Computed values

a (0001)-oriented PtNi2Cu3 surface in #166 (12.5 Å thick layer) was studied in PBEsol, where its N(E) within ~0.2 eV of E_F equals 0.967 states/eV per atom and its largest on-site spin moment equals 0.486 Bohr magnetons.